First-principles data

When the reaction Ir(cod)* → Ir* + cod* on Ir(111) (cod: 1,5-cyclooctadiene) is calculated with optB88-vdW//rev-vdW-DF2 (remark: the same calculation in rev-vdW-DF2 missed its lab check; only an estimate, as no saddle converged), the transition-state energy relative to the adsorbed reactant is 2.43 eV.
We ran r²SCAN+rVV10 on adsorbed COS on bare W(110) (coverage 0.88 per nm², intact) (remark: at best metastable, as a reacted form is lower in r2SCAN+rVV10) and found that its net Bader charge of the adsorbate is -1.60 e and its change in surface work function due to the adsorbate is 0.01 eV.
When an O atom (bonded to 1 In, 1 Ga and 1 Zn; 3.69 Å from the defect) at an O vacancy (charge +2; the missing O was bonded to 3 In; nearest metals In at 2.4 Å, In at 2.6 Å, In at 2.9 Å, Zn at 3.1 Å and In at 4.0 Å) in low-density a-InGaZnO<sub>4</sub> model with ρ = 4.75 g·cm⁻³ is calculated with r2SCAN (remark: such values missed their lab check; a learned potential made the glass), the electric quadrupole coupling constant C_Q of the O-17 nucleus is 5.11 MHz and the quadrupole asymmetry parameter η is 0.33.
When gaseous ZrMeCl (name: chloro(methyl)zirconium) is calculated with PBE0-D3(BJ)//ωB97X-D3(BJ) (remark: not checked against measurements; a ground state's spin is unsure), the adiabatic ionisation energy is 6.66 eV, the EA_v is 0.79 eV and the adiabatic electron affinity EA_ad is 0.89 eV.